Calculated properties

Q: What does HSE give for the Mg(B)–B(N) complex in h-BN (at the measured lattice, charge 0, spin 1/2, about C1 symmetry, nucleus: B with 2 N at 1.42 to 1.47 Å and 1 B at 1.61 Å, 1.61 Å from the atom with the most spin, mean of 2 alike) (remark: in a test radical the isotropic part was over 25% off the all-electron value)?
A: The smallest-magnitude principal value of the ¹¹B hyperfine tensor is -15.7 MHz, the ¹¹B principal hyperfine component A2 (intermediate in magnitude) is -24.7 MHz, the largest-magnitude principal value of the ¹¹B hyperfine tensor is -27.1 MHz and the core spin-polarisation contribution to the ¹¹B Fermi contact term is -2.14 MHz.